Calculated properties

Within r2SCAN+rVV10, the band of the Si-N stretch of NH2 bonded to Hf and Si (4 modes per cell) at the reacting site after the step N-H* + Hf(OMe)4 → N-Hf(OMe)3* + MeOH on β-Si3N4(0001) with 6.0 NH2/nm² and 6.0 NH/nm² (in-plane cell area of 1.5 nm²) (remark: such values missed their lab check in r2SCAN+rVV10; the product may have lower forms) is found to have an ω_harm (lowest mode of the band) of 792 cm^-1, a highest harmonic frequency in the band of 838 cm^-1, a harmonic wavenumber for polarization perpendicular to the surface of 835 cm^-1 and an ω_harm (E ∥ surface) of 816 cm^-1. The band of the antisymmetric deformation of CH3 bonded to N (4 modes per cell) at the reacting site after the step SiMe3(NMe2) → SiMe3* + NMe2* on p(2×2) asymmetric-dimer phase of bare Ge(100) (in-plane cell area of 1.3 nm²) was studied in r2SCAN+rVV10 (remark: the product may have lower forms), where its ω_harm (lowest mode of the band) equals 1451 cm^-1 and its highest harmonic frequency in the band equals 1494 cm^-1.